{"formula": "In₂GaSb₃", "sg": "I4̄m2, no. 119", "case": "(1 0 0) surface, 6.8-Å-thick slab", "xc": "LDA", "WF [eV]": 4.64}
{"formula": "rock-salt gallium nitride", "sg": "Fm3̄m, no. 225", "case": "(0 0 1) surface, 6.4-Å-thick slab", "xc": "WC", "WF [eV]": 4.78, "experiment": "GaN (P63mc): work function = 4.1 eV"}